First-principles data

Cu2ScInW4O16 (No. 5) by SCAN0 -> theoretical electronic band gap 3.02 eV
Hf4SSe5Te2 (Pm) by HSE06 -> theoretical electronic band gap 0.25 eV
layered perovskite Sr2Nb2O7 (No. 36) by LDA -> theoretical electronic band gap 2.70 eV [measured: band gap 3.9 eV (layered perovskite)]
CdGa4Bi4O (No. 160) by r2SCAN -> theoretical electronic band gap 0.00 eV
HfRh2Zn (P4/mmm) by HSEsol+SOC -> theoretical electronic band gap 0.00 eV
AlB2-type LuB2 (No. 191) by HSE06 -> theoretical electronic band gap 0.00 eV
ordered In0.75Ga0.25P0.75Sb0.25 (No. 160) by HSE06 -> theoretical electronic band gap 0.74 eV
Pb2Sn2HgTe5 (Cm) by r2SCAN -> theoretical electronic band gap 0.35 eV
B1 MgSe by SOGGA11-X -> theoretical electronic band gap 4.44 eV [measured: MgSe (zincblende, F-43m): band gap 4.0 eV]
CsGaSe2 (C2/c) by r2SCAN50 -> theoretical electronic band gap 5.94 eV
Cs2CaS2 (No. 72) by HSE06 -> theoretical electronic band gap 3.49 eV
Ti3GeO8 (No. 47) by SOGGA11-X -> theoretical electronic band gap 5.25 eV